Calculated properties

| crystal | space group | system | functional | lowest optical phonon at the zone centre (negative if imaginary) [cm⁻¹] |
|---|---|---|---|---|
| AuNb | P4/mmm | - | PBE | 130.2 |
| Pd3Au5 | P4mm | - | PET-OMat-S (machine-learned potential) | 33.43 |
| NiSi | Pmmn | +2.4% biaxial strain in the (100) plane, other dimensions held | PET-MAD-S 1.6 (machine-learned potential) | 162.2 |
| La2Si3N4O3 | P-421m | - | PBE | 69.73 |